Calculations on anatase titanium dioxide [#141] (uniaxial strain ε = +0.75% along [100]) with PET-MAD-S 1.6+D3(BJ) (machine-learned potential) yield an energy difference ΔE with respect to the unstrained lattice of 0.418 meV per atom and a uniaxial tensile stress (negative in compression) of 1.686 GPa.
Calculations on SnAg2MgS4 [#111] (under biaxial strain of -3% in the (001) plane, other dimensions fixed) with r2SCAN yield an energy difference ΔE with respect to the unstrained lattice of 17.30 meV per atom and a half-trace of the in-plane stress tensor (compression negative) of -4.129 GPa.
With GFN1-xTB (tight binding), we obtain for GeSi10C [#156] (+0.75% biaxial strain parallel to (11-20)) an energy difference ΔE with respect to the unstrained lattice of -0.077 meV per atom and a half-trace of the in-plane stress tensor (compression negative) of 0.300 GPa.
Calculations on Nb3Ta3As3Sb2P [#5] (-2.25% biaxial strain parallel to (001)) with r2SCAN+SOC yield an energy difference ΔE with respect to the unstrained lattice of 23.25 meV per atom and a half-trace of the in-plane stress tensor (compression negative) of -9.424 GPa.
With PBEsol+U, we obtain for wurtzite zinc sulfide ([0001]–[1-100] shear strain: +2.25%) an energy difference ΔE with respect to the unstrained lattice of 0.875 meV per atom and a shearing stress (τ) of 0.677 GPa.
With HSE06, we obtain for Zn3CdO4 [#160] (-2.4% biaxial strain parallel to (11-20)) (remark: doubtful: two programs disagree under PBEsol) an energy difference ΔE with respect to the unstrained lattice of 9.277 meV per atom.
With PBEsol, we obtain for Na2H2ClF3 [#6] (+3% biaxial strain parallel to (001)) an energy difference ΔE with respect to the unstrained lattice of 2.886 meV per atom and a half-trace of the in-plane stress tensor (compression negative) of 1.026 GPa.
With MACE-MPA-0 (machine-learned potential), we obtain for Sc3LaS4 [#221] (+1.5% biaxial strain parallel to (001)) an energy difference ΔE with respect to the unstrained lattice of 5.757 meV per atom and a half-trace of the in-plane stress tensor (compression negative) of 2.913 GPa.
Calculations on α-tin selenide [#62] ([010]–[100] shear strain: +6.75%) with r2SCAN+rVV10 yield an energy difference ΔE with respect to the unstrained lattice of 6.586 meV per atom and a shearing stress (τ) of 1.135 GPa.
With PBEsol, we obtain for scandium(III) sulfide [#167] (+1.6% biaxial strain parallel to (11-20)) an energy difference ΔE with respect to the unstrained lattice of 3.976 meV per atom and a half-trace of the in-plane stress tensor (compression negative) of 1.934 GPa.
Calculations on AlYN2 [#156] (uniaxial strain ε = -3% along [1-100]) with r2SCAN yield an energy difference ΔE with respect to the unstrained lattice of 5.754 meV per atom and a uniaxial tensile stress (negative in compression) of -4.135 GPa.
With GFN1-xTB (tight binding), we obtain for Be2SeTe [#122] (+1.5% biaxial strain parallel to (100)) an energy difference ΔE with respect to the unstrained lattice of 4.078 meV per atom and a half-trace of the in-plane stress tensor (compression negative) of 2.216 GPa.